CdIn2GeAs4(100) surface (I-42m, no. 121), 12.0 Å film
functional: DFT-r2SCAN
surface energy γ: 1.0 J/m²

CoAg2Cu (R3m), (11-20) surface, 6.8 Å film
functional: DFT-PBEsol
surface energy γ: 1.3 J/m²

CsTiTe2(001) surface (C2/c, no. 15), 11.8 Å film
functional: r²SCAN+D3(BJ)
remark: doubtful: it includes the strain energy of another functional's geometry
surface energy γ: 0.6 J/m²

Ga3AlBAs5 (Cm), (010) surface, 7.7 Å film
functional: PBEsol+D3(BJ)
remark: doubtful: it includes the strain energy of another functional's geometry
surface energy γ: 1.0 J/m²